Simulation summary

Within HSE06 hybrid DFT, the neutral Ge self-interstitial in tetragonal BeCu2GeTe4 (I-4, tetragonal) (pure-element reservoirs, 40-atom supercell) (remark: doubtful: it includes the strain energy of another functional's geometry) is found to have a defect formation energy of 2.1 eV.